DFT results

crystal & space group & case & method & remark & (+1/0) defect level above the top of the valence band [eV] & (+1/0) defect level below the bottom of the conduction band [eV] \\
\hline
monoclinic hafnium(IV) oxide & P21/c & Ta–H defect pair (Ta_{Hf}–H_{i}), spin magnetic moments of 1 and 0 μB in charge states +1 and 0, respectively, metastable in charge state +1 & DD-r2SCAN & one charge is never the lowest (negative U) & 3.42 & 3.16 \\